First-principles data

GaI₃/Cu(111), clean surface, undissociated, 1.14 molecules/nm² | r²SCAN+rVV10 (remark: partly dissociated, with a bond stretched by over 18%; at best metastable, as a reacted form is lower in r2SCAN+rVV10) | shortest bond from adsorbate I to surface Cu: 2.73 Å | largest change in Ga-I bond length on adsorption: 0.530 Å